| compound | space group | case | theory | remark | electron effective mass [m0] | experimental value |
|---|---|---|---|---|---|---|
| Mg2SnTiO6 | Pmm2 | - | r2SCAN meta-GGA | - | 0.49 | - |
| B6P5N | Cm | +3% shear strain between [100] and [010] | r2SCAN meta-GGA | - | 0.37 | - |
| NaTlSb₂Se₄ | C2/m, no. 12 | - | PBE+D3 | - | 0.19 | - |
| InScGaAlSe₆ | R3, no. 146 | - | DFT (PBE) | - | 0.12 | - |
| Ga₆PAs₅ | P3m1, no. 156 | (101̄0) plane strained biaxially by +2.4% | r2SCAN meta-GGA | - | 0.05 | - |
| GeSiN₂O | Cm, no. 8 | ε_[100] = -1.5%, uniaxial | DFT-LDA | - | 0.60 | - |
| Sc₂GaAl₂As₅ | Imm2, no. 44 | - | DFT (PBEsol) | - | 0.89 | - |
| InGaAl₄P₆ | C222, no. 21 | ε_[010] = +0.75%, uniaxial | DFT (PBEsol) | doubtful | 0.36 | - |
| CaCrO₄ (calcium chromate) | I4₁/amd, no. 141 | (001) plane strained biaxially by +0.75% | revPBE | - | 1.53 | - |
| MgCd₂ZnTe₄ | Cm, no. 8 | - | GLLB-SC | - | 0.12 | - |
| ZnSiSe₃ | Cm, no. 8 | P = 1.5 GPa | rVV10 | doubtful | 1.02 | - |
| Al₃PAsSb | P3m1, no. 156 | P = 8 GPa | PBE+D2 | doubtful: the gap is so narrow that the bands may be inverted | 0.32 | - |
| InBiC3N6 | R3c | - | r2SCAN meta-GGA | - | 1.37 | - |
| LiBiO2 | P-6m2 | - | PBE+D3(BJ) | doubtful | 2.01 | - |
| SrPbSn₂O₆ | I4̄2m, no. 121 | - | WC | - | 0.44 | - |
| Na4H3F | Pm-3m | +1% uniaxial strain along [110], other dimensions held | DFT (PBEsol) | - | 0.46 | - |
| AlB2N3 | Cm | -2.4% biaxial strain in the (001) plane | rev-vdW-DF2 | - | 0.89 | - |
| SnGe₇SSe₇ | Pm, no. 6 | +1.5% uniaxial deformation along [001], cell otherwise fixed | optB88-vdW | doubtful | 0.33 | - |
| CdZnSn₂O₆ | R3, no. 146 | lattice parameters set to CdZnGe₂O₆ values | DFT (PBEsol) | - | 0.24 | - |
| Al₈C₄S₃O | R3m, no. 160 | - | DFT (PBEsol) | - | 0.32 | - |
| ordered Si₀.₂₅Ge₀.₇₅O₂ | C2, no. 5 | - | DFT-LDA | - | 0.52 | - |
| titanium dioxide(B) | - | ε_[010] = +0.75%, uniaxial | GFN1-xTB (tight binding) | doubtful | 2.48 | unstrained TiO2 (anatase, I41/amd): electron mass 1 m_e (approximate) |
| Pb₂ZrTiO₆ (PZT 50/50) | P4mm, no. 99 | (001) plane strained biaxially by -1.2% | DFT-LDA | - | 0.81 | - |
| CaCH2O3Cl | C2/m | +2% biaxial strain in the (001) plane, other dimensions held | DFT (PBEsol) | doubtful | 2.72 | - |
| ordered Ge₀.₅Si₀.₅O₂ | I4̄, no. 82 | - | DFT (PBE) | - | 0.55 | - |
| BaSnTi₂O₇ | Imma, no. 74 | - | DFT-LDA | - | 0.43 | - |
| SnGeSi10 | Cm | -3% biaxial strain in the (100) plane, other dimensions held | GLLB-SC | doubtful | 0.31 | - |
| CuBS₂ | I4̄2d, no. 122 | (001) plane strained biaxially by -2.4% | DFT-LDA | doubtful | 0.46 | - |
| Ge₂SiN₄ | Cc, no. 9 | - | LAK | - | 0.31 | - |
| LaTiAl₂O₆ | I4̄2m, no. 121 | P = 1.5 GPa | r2SCAN meta-GGA | - | 1.34 | - |
| HfZrTi2O8 | C2/m | -0.5% biaxial strain in the (100) plane | DFT (PBEsol) | doubtful | 0.91 | - |
| Pb₂HfSnO₆ | Fm3̄m, no. 225 | - | r2SCAN meta-GGA | - | 0.30 | - |